Calculated properties

r2SCAN run on bcc W(110)/O/bcc W(110) junction with 15.8 O atoms per nm², stack given from the bottom upwards, close-packed rows aligned (remark: an idealized interface) finished: net Bader charge per area of the O = -19.0 e/nm²
r2SCAN run on W(110)/Cu(111) (bcc/fcc) contact with an interlayer of 15.1 O atoms per nm², stack given from the bottom upwards, 14:18 matched surface cells, coherency strain up to 1.3%, azimuthal misorientation 6° between successive crystals' close-packed rows (remark: an idealized interface) finished: net Bader charge per area of the O = -17.5 e/nm²
r2SCAN run on MnP-structured NiSi(010) on both sides of 15.8 O atoms per square nanometre, stack given from the bottom upwards, close-packed rows aligned (remark: an idealized interface; a lower structure may exist) finished: net Bader charge per area of the O = -26.7 e/nm²
r2SCAN run on bcc Mo(110) / 45.5 O atoms per nm² / hcp Ru(0001) junction, stack given from the bottom upwards, 14:15 matched surface cells, coherency strain up to 1.4%, azimuthal misorientation 11° between successive crystals' close-packed rows (remark: an idealized interface; a lower structure may exist) finished: net Bader charge per area of the O = -51.2 e/nm²
r2SCAN run on CsCl-structured RuAl(110) on both sides of 3.2 O atoms per square nanometre, stack given from the bottom upwards, close-packed rows aligned (remark: an idealized interface) finished: net Bader charge per area of the O = -4.6 e/nm²